HSE06 on r2SCAN geometries predicts that an O atom (bonded to 1 Ga and 2 Zn; to 2 Ga and 2 Zn without the defect; 1.70 Å from the defect) at an O vacancy holding one H (charge +1; as H on metal; the missing O was bonded to 1 Ga and 2 Zn; nearest metals Ga at 1.9 Å, Zn at 2.1 Å, Zn at 2.2 Å, Zn at 3.0 Å and Ga at 3.0 Å) in low-density non-crystalline InGaZnO4 (mass density 5.24 g/cm³) (remark: such values missed their lab check; a learned potential made the glass; includes a lasting rearrangement of the glass; the sign means little, as η is near 1) has a quadrupole coupling C_Q of ¹⁷O of 4.44 MHz.